{"compound": "CoNi2InSb", "space_group": "P-6m2", "system": "(11-20) surface, 6.2 Å film", "method": "SCAN+rVV10", "DOS within ~0.2 eV of EF [states/eV per atom]": 0.820}
{"compound": "Ba3SSe2", "space_group": "C2/c", "system": "Sb substituting for S, 1 in 6", "method": "TM", "remark": "doubtful: differences from other cells or methods may come from unequal k-meshes, smearings or other settings", "maximum spin magnetic moment on a single atom [μ_B]": 0.283}